Computed values

Task: estimate the SG4 result for a (010)-oriented Lu₂S₂Te surface in Immm, orthorhombic (13.1 Å thick film).
Answer: electron affinity 3.48 eV

Q: What does r2SCAN meta-GGA give for a (112̄0)-oriented AcCuTeO₆ surface in P312, trigonal (5.2 Å thick film)?
A: The electron affinity is 5.50 eV.

Task: estimate the TPSS result for a nanosheet of HRhS₂ in Pmn2₁, orthorhombic (1-layer).
Answer: electron affinity 4.68 eV

Q: What does LAK give for a (100)-oriented PbSn₄Se₅ surface in C2/m, monoclinic (18.3 Å thick film) (remark: doubtful: the cells may differ in a second way, such as a distortion that only some of them made, so their differences needn't come from the stated change)?
A: The electron affinity is 4.17 eV.